DFT results

Compound  Space group  System  Theory  Remark  Result
CoSi2  Fm-3m  jump of one host Co atom into a neighboring Co vacancy, 3.76 Å jump with fractional vector 0, 0.5, 0.5  RPBE  not checked against measurements; the jump passes through an intermediate minimum  energy barrier 2.44 eV
van der Waals stack of 3 MoS2 monolayers in an AbA–BaB–AbA arrangement  -  registry given bottom first, anions in caps  r2SCAN+rVV10  not checked against measurements  mean electrostatic potential at layer 2's atoms minus layer 1's (from the bottom) 7.2 mV; electron transfer upward from layer 1 to layer 2 -0.07 ×10¹² cm⁻²; mean electrostatic potential at layer 3's atoms minus layer 2's (from the bottom) -7.2 mV; electron transfer upward from layer 2 to layer 3 0.07 ×10¹² cm⁻²
4H-silicon carbide  -  Zn incorporated on the Si sublattice, 4H polytype, Si(h) site, q = -2, no phonon-carrier scattering, defect concentration 1×10²⁰ cm⁻³, directionally averaged  HSE06 (partly with r2SCAN force constants) + T-matrix and Boltzmann transport  the same calculation in r2SCAN missed its lab check on dopants that give free carriers; from a small supercell, whose images affect the defect strongly  lattice thermal conductivity at 300 K (with only the defect's mass change) 265 W/(m K)
In-substituted wurtzite Al0.67Sc0.33N (8.33% cation-site substitution)  -  zero stress, one Al28Sc16In4N48 SQS supercell, coherent switching path through the planar layered-hexagonal structure  DFT (PBEsol)  not checked against measurements  switching barrier 75.1 meV per formula unit; energy of the reversed state relative to the start, with the dopants left in place 3.7 meV per formula unit; spontaneous polarization (half the charge switched along c) 109.5 μC/cm²
amorphous mixed oxide of indium, gallium and zinc in the atomic proportions 4:2:3  -  In atom (bonded to 6 O; 3.83 Å from the defect) at an O vacancy holding one H (charge -1; as H on metal; the missing O was bonded to 1 In, 1 Ga and 2 Zn; nearest metals In at 1.4 Å, In at 2.1 Å, In at 2.1 Å, Zn at 3.0 Å and Ga at 3.4 Å)  LAK on r2SCAN geometries  such values missed their lab check, which had only other elements; a learned potential made the glass; metals trap two of the electrons, and in HSE06 such forms are almost never as stable as charge +1  quadrupole coupling C_Q of ¹¹⁵In -271 MHz
amorphous SiO2/amorphous InGaZnO4 heterostructure  -  model's 5 O atoms bonded to one Ga, one In and one Si in the amorphous SiO2 in a stack  PBEsol on HSE06 geometries  atoms' shifts narrowly missed their lab check; one small model of the interface; includes this model's interface dipole  mean initial-state O 1s binding-energy shift (relative to the mean line inside the amorphous InGaZnO4) 0.10 eV; lowest initial-state O 1s binding-energy shift (relative to the mean line inside the amorphous InGaZnO4) -0.30 eV; highest initial-state O 1s binding-energy shift (relative to the mean line inside the amorphous InGaZnO4) 0.56 eV
single Hf adatom on suspended graphene with a tetravacancy made by removing one C atom and its three neighbours, each of its 6 edge atoms terminated by one H  -  at its landing site  r2SCAN+rVV10  -  Bader charge of Hf 1.44 e; Hirshfeld moment of Hf 1.31 μB; net spin moment 2 μB; shortest Hf-H distance 2.22 Å; shortest Hf-C distance 2.24 Å
wurtzite GaN alloyed with Zn and Sn at 8.33% and 8.33% of the cation sites, respectively  -  0 GPa, Ga40Zn4Sn4N48 quasirandom supercell, single configuration  r2SCAN+rVV10  -  density 6.233 g/cm³; effective polar phonon frequency (perpendicular to c) 533 cm-1; effective polar phonon frequency (along c) 502 cm-1
aqueous-phase scission of the silicon–oxygen bond in SiF3-OSi(OH)2F (a molecular model for SiO2) by the OH⁻ ion  -  explicit solvation by 3 further H2O, 1 mol dm⁻³ etchant, by an associative mechanism  PBE0-D3(BJ)/SMD//B3LYP-D4  this method missed its lab check  Gibbs energy barrier at 25 °C (largest rise from the reactants or any minimum reached first) 69.2 kJ/mol; log10 of the Eyring rate per bond in s⁻¹ (25 °C, 1 mol/L of etchant) 0.7
O vacancy with added N near the amorphous HfO2/amorphous In3GaZn2O8 interface  -  0.5 angstroms inside the In3GaZn2O8 (amorphous) from interface 2  HSE06 hybrid DFT  one site in one model; not checked against measurements  binding energy (positive if bound) relative to a free N atom (charge +1 before and after) 4.24 eV; binding energy (positive if bound) relative to a free N atom (charge 0 before and after) 4.18 eV
beta-Si3N4  P63/m  Ir on Si's site, net spin 1 μB at charge -2 and 0 μB at charge -3, in a metastable form at charge -2  DD-r2SCAN  the spin is unsure; a lower electronic state was found; such values missed their lab check  relaxation energy (charge -2, from the geometry of charge -3) 1.56 eV; relaxation energy (charge -3, from the geometry of charge -2) 1.02 eV
wurtzite zinc oxide  -  N at an interstitial site, charge +2, spin 1/2, about Cs symmetry, nucleus: O with 1 N at 1.33 Å and 3 Zn at 2.15 to 2.20 Å, 1.33 Å from the atom with the most spin  DD-PBE0 on HSE06 geometries  this charge is never the stable one  isotropic ¹⁷O hyperfine coupling a -18.8 MHz; axial ¹⁷O hyperfine coupling b (A∥ = a + 2b) -30.7 MHz; quadrupole coupling eQVzz/h of ¹⁷O -11.3 MHz; net spin on the atom (in its Voronoi cell) 0.158 electrons
amorphous mixed oxide of indium, gallium and zinc in the atomic proportions 2:1:1  -  O atom (neighbours Ga at 1.88 Å (which has 3 O), Ga at 2.03 Å (5 O), Zn at 2.18 Å (3 O), In at 2.23 Å (5 O); 2.46 Å from the defect) at an O vacancy holding one H (charge -1; as H on metal; the missing O was bonded to 2 Ga and 1 Zn; nearest metals Ga at 1.7 Å, Ga at 1.9 Å, Zn at 2.4 Å, Ga at 2.6 Å and Ga at 3.7 Å)  r2SCAN ΔSCF  not checked against measurements; a learned potential made the glass; the structure isn't a minimum in HSE06; metals trap two of the electrons, and in HSE06 such forms are almost never as stable as charge +1; without the cell's charged background, about 0.2 eV higher per unit of positive charge  core-level O 1s binding-energy shift (relative to its element's mean in the defect-free film) 0.60 eV
isolated neutral Cl–Co atom pair  -  lowest-energy electronic solution found, vs. two non-interacting atoms  scalar-relativistic LDA  not checked against measurements  interaction energy (1.8 Å apart) -4.212 eV
amorphous InGaZnO4  -  O atom (bonded to 2 In and 1 Ga at 1.85 to 2.25 Å), quenched sample no. 5, free of defects  LAK on r2SCAN geometries  such values missed their lab check; a learned potential made the glass  quadrupole coupling C_Q of ¹⁷O -3.96 MHz
CH3CHO adsorbed on Ni/Si-terminated NiSi(111)  -  -  RPBE//rev-vdW-DF2  the same calculation in rev-vdW-DF2 missed its lab check on binding energies  harmonic free energy of adsorption at 10 Pa (200 °C) 0.15 eV; harmonic free energy of adsorption at 10 Pa (300 °C) 0.43 eV; harmonic free energy of adsorption at 10 Pa (400 °C) 0.71 eV